Simulation summary

Compound & Space group & System & Theory & ¹⁷O quadrupolar coupling constant CQ [MHz] & Spin density integrated over the atom's Voronoi cell [electrons] \\
\hline
wurtzite ZnO & P63mc & P on O's site, charge 0, spin 1/2, about C1 symmetry, nucleus: O with 4 Zn at 1.97 to 1.98 Å, 3.22 Å from the atom with the most spin & r²SCAN on HSE06 geometries & -0.74 & 0.066 \\